Task: estimate the r2SCAN-D4/SMD//B3LYP-D4 result for the cleavage of the Si–O bond by H3PO4 in water for the SiF3-OSiF3 cluster model of SiO2 (3 additional explicit water molecules, 1 M etchant, associative mechanism) (remark: this method missed its lab check).
Answer: Gibbs free energy of association of the separated reactants into the reactant complex at 25 °C 10.6 kJ mol⁻¹, free energy of TS1 (Si–O formation with H transfer) relative to the isolated reactants at 25 °C 12.1 kJ mol⁻¹, Gibbs free energy of the first intermediate (adduct) relative to the separated reactants at 25 °C -7.2 kJ mol⁻¹, G_rel(TS2) at 25 °C (Si–O bond making, isolated reactants = 0) 13.3 kJ mol⁻¹, ΔG(separated reactants → adduct Int2) at 25 °C -8.5 kJ mol⁻¹ and TS3 free energy relative to infinitely separated reactants (Si–O scission with 2 H transfers, T = 25 °C) 26.0 kJ mol⁻¹

Q: What does r2SCAN-D4/SMD//B3LYP-D4 give for aqueous-phase rupture of the W–O linkage in WO2(OH)-OWO2OH, a cluster mimicking WO3, by a pair of HF molecules (explicit solvation by 3 extra waters, 1 molar etchant in preassociated form, bond from metal to entering group formed first) (remark: this method missed its lab check; includes the metal's uptake of water; the metal may hold too few waters; forms with a further bridge, which can be much lower, were left out)?
A: The Gibbs free energy of association of the separated reactants into the reactant complex at 25 °C is -13.6 kJ mol⁻¹, the free energy of TS1 (W–F formation with H transfer) relative to the isolated reactants at 25 °C is -12.1 kJ mol⁻¹, the relative Gibbs energy of intermediate 1 (bond intact, new group other than H2O on the metal center, 25 °C, separated reactants = 0) is -64.2 kJ mol⁻¹, the Gibbs free energy change from the isolated reactants to the second transition state (hydrogen transfer) at 25 °C is -24.4 kJ mol⁻¹, the Gibbs free energy of the second intermediate (bond intact, new non-water ligand on the metal) relative to the separated reactants at 25 °C is -31.2 kJ mol⁻¹ and the relative Gibbs energy of TS3 (W-O scission, 25 °C, separated reactants = 0) is -14.3 kJ mol⁻¹.

Q: What does r2SCAN-D4/SMD//B3LYP-D4 give for the oxidative attack of H2O2 together with HF on the Si–Si bond of the silicon model cluster SiH2F-SiH3 in water (microsolvated by 3 additional waters, 1 M etchant with its components preassociated, oxidation in a single step) (remark: this method missed its lab check)?
A: The Gibbs free energy of association of the separated reactants into the reactant complex at 25 °C is 22.7 kJ mol⁻¹, the ΔG‡ relative to separated reactants for 3 Si-O bonds forming, Si-Si bond breaking, O-O bond breaking and 4 H transfers, 25 °C is 39.4 kJ mol⁻¹ and the Gibbs energy ΔG of the post-reactive complex relative to the reactants at infinite separation (25 °C) is -515.7 kJ mol⁻¹.

Q: What does ωB97M-V/C-PCM//B3LYP-D4 give for the aqueous cleavage of the Si-N bond of Si(NHSiH3)2(NH2)-NHSiH3 (a cluster model of silicon nitride) by water (helped by NH3) (3 further explicit waters, etchant at 1 mol/L, associative path) (remark: this method missed its lab check)?
A: The Gibbs free energy of association of the separated reactants into the reactant complex at 25 °C is 24.7 kJ mol⁻¹, the free energy of TS1 (Si–O formation with H transfer) relative to the isolated reactants at 25 °C is 74.8 kJ mol⁻¹, the Gibbs free energy of the first intermediate (adduct) relative to the separated reactants at 25 °C is 71.5 kJ mol⁻¹, the Gibbs free energy change from the isolated reactants to the second transition state (hydrogen transfer) at 25 °C is 82.5 kJ mol⁻¹, the ΔG(separated reactants → adduct Int2) at 25 °C is 22.6 kJ mol⁻¹ and the ΔG(TS3, H transfer) vs. separated reactants at 25 °C is 72.4 kJ mol⁻¹.